DFT results

Calculations on a neutral Se vacancy (next to 3 V) in MnVSe3 (Pm) (30-atom cell, from the pure elements) with DFT (r2SCAN) (remark: doubtful: it includes the strain energy of another functional's geometry) yield an energy of formation of 1.94 eV.
With r²SCAN+SOC, we obtain for neutral antisite Ti on the Sn sublattice in SnTiZr$_2$ (P4/mmm) (supercell size: 32 atoms, reference: pure elements) an energy of formation of 1.50 eV.
Calculations on In substituting for Si (site 1 of 2) in MgBeSi2P4 (I-4) (1 in 10) with MS2 (remark: doubtful: the cells may be in different spin or electronic states, so their differences needn't come from the stated change) yield a computed width of the largest electronic gap close to E$_F$ of 1.545 eV.
With SCAN+rVV10, we obtain for a film, in (010) orientation, of Al$_2$ZnPt$_3$Zr$_3$ (t$_{film}$ ≈ 12 Å, surface ∥ parent {10-10}_hex) a work function of 4.15 eV.
Calculations on CaRhSn2 (P21/m) with r²SCAN+D3(BJ) yield a volume of 21.7 Å³ per atom.
With DFT (r2SCAN), we obtain for Os$_2$SiGe (P2$_1$) a volume of 14.2 Å³ per atom.
With MACE-MPA-0 (machine-learned potential), we obtain for Au$_2$TiHf (C2/m) a volume of 18.4 Å³ per atom.
Calculations on an Au-on-Ru substitution (site 2 of 3) in Cu$_5$Co$_6$Ru$_3$ (P3m1) (with 11.1% gold) with DFT (r2SCAN) yield a near-Fermi-level density of states (DOS, window half-width ≈ 0.4 eV) of 0.764 states/eV per atom, a spin polarization around the Fermi energy of -22.09 % and a max. atomic spin moment m$_s$ of 1.951 Bohr magnetons.
Calculations on the (100) surface of YAu2Al2 (I4/mmm) (8.2 Å film) with hybrid DFT (HSE06) (remark: doubtful) yield a near-Fermi-level density of states (DOS, window half-width ≈ 0.2 eV) of 0.393 states/eV per atom.
With BEEF-vdW, we obtain for Cu$_3$RuY$_4$ (P4/mmm) (remark: doubtful: it includes the strain energy of another functional's geometry) a formation energy of -0.31 eV/atom.
With DFT (r2SCAN), we obtain for a neutral Y vacancy in Y2TaPd9 (P4/mmm) (24-atom cell) a near-Fermi-level density of states (DOS, window half-width ≈ 0.4 eV) of 0.478 states/eV per atom.
Calculations on a Ti-on-Nb substitution (next to 4 Ge, 4 Nb, 4 Ni and 1 Si) in Ni$_2$Nb$_2$GeSi (P4mm) (1-in-8 replacement) with r²SCAN+SOC yield a substitutional energy of -0.31 eV.